Computed values

PET-OMat-S (machine-learned potential) run on In4GaAs2Sb3 (Imm2) finished: bulk elastic modulus = 42 GPa
PBEsol run on V2W (C2/m) finished: bulk elastic modulus = 237 GPa